surface-hydroxylated m-HfO2(001) (7.6 OH_br/nm²), C atom (in C11H24HfN3; bonded to 3 H and N; C-N 1.46 Å; one of 4 alike) of reacted HfCp(NMe2)3 (turned into C11H24HfN3 (with H from the slab, on Hf and O)), adsorbate coverage of 0.95 per nm² by HSE06 ΔSCF on r2SCAN+rVV10 geometries (remark: its lab check passed, but had no case like this; other products may be lower) -> binding energy E_b of the carbon 1s level with respect to the vacuum level of the surface without adsorbates (calibrated to one measured line) 291.07 eV
gaseous Ru(cyclo[CH2CH2CHCHCH2CHCHCH])(CH2CHCH2)2 by ωB97X-D3(BJ) -> electric dipole moment 1.18 D
initially clean buckled-dimer Si(100)-p(2×2) with 13.5 F atoms added per nm², one impact of a neutral 25 eV Ne atom, normally incident, aimed 0.72 Å from F at height 1.0 Å and 1.81 Å from Si at depth 0.2 Å, substrate temperature 0 K, depths relative to the highest substrate atom, negative above it by r2SCAN molecular dynamics (remark: one trajectory, not a mean) -> change in potential energy ΔU at t = 0.8 fs 0.01 eV, change in potential energy ΔU at t = 5 fs 0.17 eV, change in potential energy ΔU at t = 9.3 fs 2.62 eV, change in potential energy ΔU at t = 13.2 fs 9.45 eV, change in potential energy ΔU at t = 14.4 fs 9.31 eV, change in potential energy ΔU at t = 20.9 fs 5.18 eV
O vacancy close to the SiO2/Al0.25Ga0.75N interface for the two polar orientations of Al0.25Ga0.75N, depth 5.8 Å in a-SiO2 from interface 2 with the N face (000-1) of Al0.25Ga0.75N, site with 2 Si neighbours by HISS (remark: one site in one model; a nearby site is lower; a lower state of another sort isn't counted; not converged with the cell's size; the same calculation in HSE06 missed its lab check) -> +2/0 CTL relative to the Al0.25Ga0.75N VBM 1.72 eV
hydrogen–oxygen-vacancy complex in the vicinity of the Si(001)–Si4O5N2 interface, in the amorphous Si4O5N2, 1.5 Å away from interface 1 by HISS (remark: one site in one model; the passivant doesn't stay bonded at the defect; not checked against measurements) -> binding energy E_b with respect to a free H atom (E_F at the Si VBM, E_b > 0 if bound) 2.70 eV, E_b vs. free H atom (E_F at Si midgap, positive if bound) 1.99 eV, hydrogen binding energy referenced to the free atom for a Fermi level at the silicon conduction band edge (positive when bound) 2.32 eV
bcc W symmetric tilt Σ9 (114)/[1-10] GB with Cu solute, solute concentration at the boundary of 1 atom/0.85 nm² by PBEsol (remark: only its sign in r2SCAN was checked against measurements) -> change in ideal work of separation per segregant atom, Rice-Wang thermodynamic model, segregant at its most favourable site on either fracture surface (negative if embrittling) -1.03 eV
clean Ru(0001) surface, band of the wag of H bonded to B and Ru (the lower in wavenumber of 2 such; one mode per cell) at the reacting site after the step BH3 → BH2* + H*, in-plane cell area of 1.0 nm² by r2SCAN+rVV10 (remark: not checked against measurements; the product may have lower forms) -> IR intensity per cell with the field normal to the surface 0.0 km/mol
bare monoclinic ZrO2(-111), band of the antisymmetric deformation of CH3 bonded to N (mixed with the umbrella of CH3 bonded to N; the higher in wavenumber of 2 such; 2 modes per cell) at the reacting site after the step SiMe3(NMe2) → SiMe3* + NMe2*, 1.3 nm² cell by r2SCAN+rVV10 (remark: such values missed their lab check in r2SCAN+rVV10; the product may have lower forms) -> harmonic vibrational frequency (intensity-weighted average) 1530 cm⁻¹, harmonic vibrational frequency upon H-to-D isotopic substitution 1122 cm⁻¹
hydroxylated wurtzite ZnO(0001) (5.6 bridging OH/nm²), surface O atom (bonded to H and Zn, and to Cl of the adsorbate; donating an H bond to O; 0.5 Å above the adsorbate-free surface's top heavy atom) beside intact adsorbed ClF3, adsorbate coverage of 0.92 per nm² by PBEsol ΔSCF on r2SCAN+rVV10 geometries (remark: its lab check passed, but had no case like this; the slab has an unscreened polarization field; partly dissociated, with a bond stretched by over 18%; the slab's own field lowers the top's lines by roughly 0.2 eV against the substrate's; at best metastable, as a reacted form is lower; a bond of the surface opens) -> binding energy E_b of the oxygen 1s level with respect to the vacuum level of the surface without adsorbates (calibrated to one measured line) 535.33 eV, O 1s core-level shift with respect to the substrate line 1.81 eV
amorphous In-Ga-Zn oxide (In:Ga:Zn = 2:3:1), H atom (neighbours Ga at 1.55 Å (which has 3 O), In at 2.03 Å (5 O); nearest O at 2.52 and 2.58 Å; H at 2.03 Å) at an O vacancy holding two H (charge 0; as two H on metals; the missing O was bonded to 1 In, 2 Ga and 1 Zn; nearest metals Ga at 2.0 Å, Ga at 2.2 Å, In at 2.3 Å, Zn at 2.8 Å and Ga at 3.4 Å) by r2SCAN (remark: such values missed their lab check, which had only other elements; a learned potential made the glass) -> nuclear quadrupole coupling constant C_Q of ²H 0.089 MHz, electric field gradient asymmetry parameter 0.20
bare β-Ga2O3(010), Cl atom (bonded to 2 Ga of the surface) of reacted SiH2Cl2 (split into SiH2 (on O) and 2 × Cl (on Ga)), coverage 0.73 per nm² by r2SCAN+rVV10 (remark: the surface is metastable, as it has a lower form; other products may be lower) -> smallest r(Cl–Ga) to a substrate atom 2.27 angstrom, maximum bond length r_max(Cl–Ga_surf) 2.45 angstrom, z − z(top heavy atom of the adsorbate-free surface) 1.5 angstrom
bare Pt(111), As atom (bonded to 3 H, and to Pt of the surface) of intact adsorbed AsH3, coverage 0.94 per nm² by RPBE ΔSCF on r2SCAN+rVV10 geometries (remark: not checked against measurements; at best metastable, as a reacted form is lower) -> XPS chemical shift of As 3d5/2 vs. As bonded to 3 H in AsH3(g) (adsorbate-free surface work function added) -0.80 eV